Simulation summary

At the r2SCAN+rVV10 with HSE06 band edges level, a film of SrZrO3(010) [Pnma] on BaTiO3(100) [Amm2] shows a valence-band edge of the film above that of the substrate of -0.409 eV and a conduction-band edge of the film above that of the substrate of 1.38 eV.
At the r2SCAN+rVV10 with HSE06 band edges level, a film of YVO4(110) [I41/amd] on Cu2HgSiS4(110) [Pmn21] shows a valence-band edge of the film above that of the substrate of -3.07 eV and a conduction-band edge of the film above that of the substrate of -0.252 eV.
According to r2SCAN+rVV10 with HSE06 band edges, a film of MgF2(100) [P42/mnm] on Te(10-10) [P3121] has a valence-band edge of the film above that of the substrate of -6.27 eV and a conduction-band edge of the film above that of the substrate of 2.95 eV.
According to r2SCAN+rVV10 with HSE06 band edges, a film of Te(10-10) [P3121] on Cu2ZnGeS4(110) [I-42m] has a valence-band edge of the film above that of the substrate of 0.688 eV and a conduction-band edge of the film above that of the substrate of -0.562 eV.